{"compound": "GeHf4Si3V4", "space_group": "Amm2", "method": "SOGGA", "electronic DOS in a window of about ±0.4 eV centered on the Fermi energy [states/eV per atom]": 0.580}
{"compound": "Ag2Al2Sr", "space_group": "I4/mmm", "system": "(100) slab, 4.3 Å film", "method": "DFT-r2SCAN", "work function φ [eV]": 3.3}
{"compound": "cobalt pyrovanadate", "space_group": "C2/m", "system": "(010) slab, 8.5 Å film", "method": "DFT-PBEsol", "work function φ [eV]": 5.8}
{"compound": "BaIr2Sn2", "space_group": "Cmme", "system": "Ge substituting for Sn (4-fold site), 1 in 12", "method": "r²SCAN+SOC", "electronic DOS in a window of about ±0.4 eV centered on the Fermi energy [states/eV per atom]": 0.547}
{"compound": "Ag2PdSn", "space_group": "P-6m2", "method": "DFT-PBEsol", "C13 [GPa]": 78.59, "C33 [GPa]": 140.4, "C44 [GPa]": 2.79, "Poisson's ratio (Hill)": 0.452}
{"compound": "CaIrAl4Si2", "space_group": "P4/mmm", "system": "In substituting for Si, 1 in 8", "method": "DFT-PBEsol", "electronic DOS in a window of about ±0.4 eV centered on the Fermi energy [states/eV per atom]": 0.236}
{"compound": "CdPb4SSe3Te", "space_group": "Pm", "method": "M06", "theoretical band gap [eV]": 1.4}
{"compound": "HfZrO4", "space_group": "I41md", "method": "evGW0@r²SCAN", "theoretical largest E_g near the Fermi energy [eV]": 6.215, "theoretical gap between the highest occupied and lowest unoccupied levels [eV]": 6.215}
{"compound": "strontium disulfide", "space_group": "C2/c", "system": "(010) slab, 9.0 Å film", "method": "DFT-r2SCAN", "surface energy γ [J/m^2]": 0.8}
{"compound": "Pb7S6Te", "space_group": "R-3m", "system": "Se_Te, 1 in 4", "method": "DFT-PBEsol", "substitution energy E_sub [eV]": -0.4}
{"compound": "magnesium tungstate", "space_group": "C2/c", "method": "r²SCAN+D3(BJ)", "ΔH_f [eV per atom]": -2.6, "experimental value": "MgWO4 (P2/c): formation enthalpy = -1516 kJ/mol (298 K)"}
{"compound": "BaTa2O6", "space_group": "P4/mmm", "system": "neutral Ta vacancy, 36-atom cell", "method": "PBEsol+SOC", "remark": "doubtful: the moment doesn't fit the electron count, so bands are partly filled on this k-mesh", "total magnetic moment per cell [Bohr magnetons]": 0.783, "highest spin magnetic moment among all atomic sites [Bohr magnetons]": 1.192, "max. abs. orbital moment on a single atom [Bohr magnetons]": 0.012}